When the (011) surface of TaSn₂ intermetallic (Fddd) is calculated with DFT (r2SCAN), the F adsorption energy (r2SCAN) is -1.948 eV.

When the (121) surface of dysprosium platinum silicide (DyPt₃Si₂) (Imma) is calculated with DFT (r2SCAN), the surface energy is 1.0 J m-2.

When the (110) surface of In4SnBi4 (I4/m) is calculated with DFT (r2SCAN) (remark: on (110), C next to In, O to Bi and In), the kinetic barrier to dissociative adsorption of CO₂ gas with the r2SCAN meta-GGA is 1.665 eV and the r2SCAN transition-state energy for CO₂ dissociation is 1.67 eV.

We ran r²SCAN+U on clinopyroxene CoCaGe₂O₆ and found that its formation energy from the elements is -2.2 eV/atom.